First-principles data

Ba2RuPbO6 in P4/mmm, No. 123 by MACE-MPA-0 (machine-learned potential) => formation energy -1.8 eV per atom
Sn3GeSi2N8 in Pm, No. 6 by PBEsol => volume 13 Å³ per atom
SnGeS4, sheet by SCAN (remark: doubtful: it includes the strain energy of another functional's geometry) => formation energy -0.3 eV per atom
FeB-type HfSi in Pnma, -3% biaxial strain in the (001) plane, other dimensions held by PBE => mean distance to the nearest neighbour 2.528 Å, shortest distance from Si to its first shell of neighbours 2.411 Å, longest distance from Si to its first shell of neighbours 2.839 Å
Ge2BiSbTe5 in P1 by PBE => volume 33 Å³ per atom
NiSi2 in I4/mcm, +0.8% biaxial strain in the (001) plane by r2SCAN => density of states within about 0.2 eV of the Fermi level 0.261 states/eV per atom, energy relative to the unstrained cell 1.908 meV/atom, mean in-plane stress, positive in tension 3.068 GPa
Te3MoO12 in R-3, No. 148, (0001) biaxial strain, ε = -0.5% by PET-OMat-S (machine-learned potential) => energy relative to the unstrained cell 0.374 meV/atom, mean in-plane stress, positive in tension -0.991 GPa
Zn3SSe2 in P3m1, No. 156, uniaxial strain ε = +1% along [1-100] by PBE+D3(BJ) => hole mass (harmonic mean over directions) 0.276 m_e